Computed values

## β-Mn2V2O7 (C2/m, monoclinic)
r2SCAN+rVV10 results
net magnetic moment μ: 0.9 Bohr magnetons per atom

## V8Re (I4/mmm, tetragonal)
DFT (PBEsol) results
DOS within ~0.2 eV of EF: 1.308 states/eV per atom

## B4N2PAs (Cm)
TM results
DOS within ~0.2 eV of EF: 0.138 states/eV per atom

## Ni2W2Si3Ge (P4mm), +4.5% shear strain between [100] and [001]
r2SCAN+SOC results
DOS within ~0.2 eV of EF: 0.672 states/eV per atom

## ReWCr10 (P-1, triclinic)
OFR2 results
DOS within ~0.4 eV of EF: 0.842 states/eV per atom

## SO3 (P2_1/c, monoclinic), -1% [001] uniaxial strain
r2SCAN+D3(BJ) results
hole effective mass (harmonic mean over directions): 3.308 m_e
total energy per atom referenced to zero strain: 0.321 meV/atom
uniaxial normal stress (compression negative): -0.259 GPa

## CuAu-ordered Ga2PAs (P-4m2, tetragonal)
r2SCAN meta-GGA results
remark: without LO-TO splitting
highest phonon wavenumber at q = 0 (without LO–TO splitting): 351 cm⁻¹

## CaRh3Ge2 (P6/mmm), -3% uniaxial strain along [0001], other dimensions held
r2SCAN meta-GGA results
mean nearest-neighbor separation: 2.565 angstrom
min. Ca–1NN distance: 3.253 angstrom
d_max from Ca to its first coordination shell: 3.605 angstrom